Computed values

Calculations on bcc Na with r2SCAN+D3(BJ)-ATM yield a calculated E_gap of 0.0 eV. When Na (Im-3m) is measured, the band gap is 0 eV (bcc, a metal, no gap).

Calculations on L21 NbRu₂Al (uniaxially strained by +1.5% along [111], zero transverse strain) with r2SCAN+rVV10 yield a calculated E_gap of 0.0 eV.

With optPBE-vdW, we obtain for Rh₃CuAl₄ (No. 123) a calculated E_gap of 0.0 eV.

With mTASK, we obtain for Rb₂HfBr₄I₂ (No. 12) (in the Rb₂TiBr₄I₂ lattice) a calculated E_gap of 3.9 eV.